Simulation summary

Crystal	Space group	Case	Theory	Result
BaAu$_2$O$_4$	I4$_1$/a, no. 88	+2.4% uniaxial strain along [001]	r²SCAN+D3(BJ)-ATM	lowest zone-centre optic mode frequency (negative when imaginary) 88.37 cm⁻¹; mean electronic dielectric constant ε$_∞$ 5.984; mean long-wavelength refractive index 2.446
MgHgBeS$_3$	Imm2, no. 44	-1.5% biaxial strain in the (001) plane	PET-OMAD-S (machine-learned potential)	lowest zone-centre optic mode frequency (negative when imaginary) 36.57 cm⁻¹
Pb$_5$SnS$_2$Te$_4$	Pm, no. 6	-	DFT-r2SCAN	lowest zone-centre optic mode frequency (negative when imaginary) 31.47 cm⁻¹
K$_2$CdSnS$_4$	I$\bar{4}$2m, no. 121	at 4.5 GPa	DFT-PBEsol	lowest zone-centre optic mode frequency (negative when imaginary) 70.07 cm⁻¹; mean electronic dielectric constant ε$_∞$ 5.774; mean long-wavelength refractive index 2.403; double refraction (n$_e$ − n$_o$) 0.315
Na$_2$TlInCl$_4$	P2/m, no. 10	-	MACE-MPA-0 (machine-learned potential)	lowest zone-centre optic mode frequency (negative when imaginary) 18.83 cm⁻¹
Cu$_2$GaAlO$_4$	Pnnm, no. 58	-	PET-OMAD-S (machine-learned potential)	lowest zone-centre optic mode frequency (negative when imaginary) 55.27 cm⁻¹; average lattice thermal conductivity at room temperature 14.47 W m⁻¹ K⁻¹; κ$_l$,avg (300 K, no isotope scattering) 14.64 W m⁻¹ K⁻¹
Hg$_2$Cd$_2$SeTe$_3$	Amm2, no. 38	-	DFT-r2SCAN	lowest zone-centre optic mode frequency (negative when imaginary) 17.82 cm⁻¹; average lattice thermal conductivity at room temperature 0.916 W m⁻¹ K⁻¹; κ$_l$,avg (300 K, no isotope scattering) 0.918 W m⁻¹ K⁻¹
KAu$_2$P$_2$	I4/mmm, no. 139	-	BEEF-vdW	lowest zone-centre optic mode frequency (negative when imaginary) 24.21 cm⁻¹
BaIr$_2$Cu	R3m, no. 160	-3.6% biaxial strain in the (0001) plane, other dimensions held	DFT-r2SCAN	lowest zone-centre optic mode frequency (negative when imaginary) 60.68 cm⁻¹
Co$_3$Al	Fm$\bar{3}$m, no. 225	-	PET-OMat-S (machine-learned potential)	lowest zone-centre optic mode frequency (negative when imaginary) 212.3 cm⁻¹
MgAs$_2$	I4$_1$22, no. 98	-	SevenNet-0 (machine-learned potential)	lowest zone-centre optic mode frequency (negative when imaginary) 45.33 cm⁻¹
Sr3Lu2Ag2O5Se2	I4/mmm	-	SevenNet-l3i5 (machine-learned potential)	lowest zone-centre optic mode frequency (negative when imaginary) -85.56 cm⁻¹
Ga$_3$AsSb$_2$	P$\bar{4}$m2, no. 115	-	DFT-PBEsol	lowest zone-centre optic mode frequency (negative when imaginary) 41.43 cm⁻¹; average lattice thermal conductivity at room temperature 16.75 W m⁻¹ K⁻¹; basal-plane (⊥ c) lattice thermal conductivity at room temperature 18.42 W m⁻¹ K⁻¹; lattice thermal conductivity in the c direction at room temperature 13.41 W m⁻¹ K⁻¹; κ$_l$,avg (300 K, no isotope scattering) 17.05 W m⁻¹ K⁻¹
Sc$_6$O	P$\bar{3}$1m, no. 162	-4.5% uniaxial strain along [0001], other dimensions held	DFT-PBEsol	lowest zone-centre optic mode frequency (negative when imaginary) 164.9 cm⁻¹
CuCNS	P63mc	-1% biaxial strain in the (10-10) plane	DFT-PBEsol	lowest zone-centre optic mode frequency (negative when imaginary) 22.56 cm⁻¹; mean electronic dielectric constant ε$_∞$ 5.061; mean long-wavelength refractive index 2.250
TaNb$_3$V$_4$Al$_4$	Pmm2, no. 25	+1% biaxial strain in the (001) plane, other dimensions held	DFT-PBEsol	lowest zone-centre optic mode frequency (negative when imaginary) 80.89 cm⁻¹
LaNi$_3$Cu$_2$	P6/mmm, no. 191	+1.2% biaxial strain in the (0001) plane	DFT-r2SCAN	lowest zone-centre optic mode frequency (negative when imaginary) 52.54 cm⁻¹
Ge$_2$NiCl$_6$	P$\bar{3}$, no. 147	-	rVV10	lowest zone-centre optic mode frequency (negative when imaginary) 68.95 cm⁻¹
Rb$_2$PoI$_6$	I4/m, no. 87	-	DFT-PBEsol	lowest zone-centre optic mode frequency (negative when imaginary) 18.96 cm⁻¹; mean electronic dielectric constant ε$_∞$ 5.574; mean long-wavelength refractive index 2.361
Hf3TiCN3	Pmm2	-	PET-OMAD-S (machine-learned potential)	lowest zone-centre optic mode frequency (negative when imaginary) 118.8 cm⁻¹
Pd2Ni3Sn2	R-3m	-	DFT-PBEsol	lowest zone-centre optic mode frequency (negative when imaginary) 66.06 cm⁻¹
Ge$_5$SnS$_5$Te	P3m1, no. 156	-3.6% biaxial strain in the (0001) plane	rVV10	lowest zone-centre optic mode frequency (negative when imaginary) 18.10 cm⁻¹
BeMg$_2$Zn$_2$Te$_5$	R3m, no. 160	+1.2% uniaxial strain along [1-100]	DFT-r2SCAN	lowest zone-centre optic mode frequency (negative when imaginary) 28.41 cm⁻¹; mean electronic dielectric constant ε$_∞$ 6.406; mean long-wavelength refractive index 2.531
Ge5Si2C	P3m1	-1.5% uniaxial strain along [11-20]	SevenNet-0 (machine-learned potential)	lowest zone-centre optic mode frequency (negative when imaginary) 48.97 cm⁻¹